## pristine TiN(100), reaction LaCp3 → C15H14La* + H* (by C-H scission, on the surface's metal atoms; LaCp3 = tris(cyclopentadienyl)lanthanum) at a full inhibitor layer of aniline (bound by aniline → C6H6N* + ½ H2; 4.5 per nm²), 1.78 nm² cell
r²SCAN+rVV10 results
remark: not checked against measurements; its electronic state is in doubt; other bonds change too
transition-state energy relative to the adsorbed state: 2.95 eV

## bare copper(111), reaction Ru(tmm)(CO)3 → C7H5O3Ru* + H* (by C-H scission; Ru(tmm)(CO)3 = tricarbonyl(trimethylenemethane)ruthenium), 0.88 nm² cell
RPBE//r²SCAN+rVV10 results
remark: r2SCAN+rVV10 missed its lab check on barriers; a lower, reacted state exists
transition-state energy relative to the adsorbed state: 0.90 eV